Within HSE06+D3, SnBr3 in R-3, #148 is found to have a mean atomic volume of 43.5 Å3/atom.
VTiO3 in R3c, #161 was studied in PBEsol, where its highest spin magnetic moment among all atomic sites equals 1.626 μ_B.
CrRhGa in P3m1 was studied in PBEsol (remark: doubtful; without LO-TO splitting), where its highest phonon wavenumber at q = 0 (without LO–TO splitting) equals 267 cm^-1.
Within PBEsol+D3, LaKS2 in R-3m, #166 is found to have a directionally averaged hole effective mass (harmonic mean) of 0.753 m0.
Within SCAN+rVV10, C9H11ClN2O in P-1, #2 (at a pressure of 1 GPa) is found to have a theoretical minimum vertical band gap of 2.967 eV.
PtPdLa2Ge2N2 in P-4m2, #115 (uniaxial strain ∥ [110]: +0.8%) was studied in PBEsol, where its density of states N(E) averaged over approximately E_F ± 0.2 eV equals 0.389 states/eV per atom, its strain energy equals 0.475 meV/atom and its stress along the uniaxial loading direction (positive for tension) equals 1.037 GPa.
PtPdSr6Ba4 in Pmmm, #47 was studied in PBEsol, where its enthalpy of formation equals -0.25 eV atom⁻¹.
Mn4YBaP4 in P4/mmm, #123 (at a pressure of 3 GPa) was studied in r²SCAN, where its theoretical energy gap equals 0.00 eV.
Within HSE06, L12 Pd3Cr (biaxially strained by +0.8% in the (001) plane) is found to have a density of states N(E) averaged over approximately E_F ± 0.4 eV of 0.692 states/eV per atom, a spin polarization near the Fermi level of -20.00 % and a highest spin magnetic moment among all atomic sites of 3.877 μ_B.
Within HSE06, HgCuAgSiSe4 in I-4, #82 is found to have an optical absorption threshold at 10 per micron of 2.296 eV, a reflectivity at 589 nm of 25.24 %, a refractive index at a wavelength of 589 nm of 2.978, a k at 589 nm of 0.331, a refractive index at a wavelength of 193 nm of 2.182 and a k at 193 nm of 1.497.
Within r2SCAN+rVV10, HfSnPt2S8 in P2/m is found to have a theoretical energy gap of 1.07 eV.
Ni2Au3Ca in P6/mmm, #191 (lattice fixed to that of BaAu3Ni2) was studied in SevenNet-0 (machine-learned potential), where its B_0 equals 89 GPa.
Ti2W2Co2NiPt in Cmmm was studied in r²SCAN, where its unit cell dimension a equals 7.337 Å, its length of lattice vector b equals 7.552 Å, its c lattice constant equals 3.894 Å, its density equals 12.85 g/cm³, its nearest-neighbor distance averaged over all atoms equals 2.581 Å and its shortest Pt–neighbor distance in the first coordination shell equals 2.632 Å.
Au7Co in Fm-3m was studied in HSE06 (remark: not the ground state), where its B_0 equals 145 GPa.
Within PBEsol, Li5HF4 in C2/m, #12 is found to have a m_e* of 1.32 m0.
Ti2ZrMoO8 in P422, #89 was studied in CHGNet 0.3.0 (machine-learned potential), where its B_0 equals 237 GPa.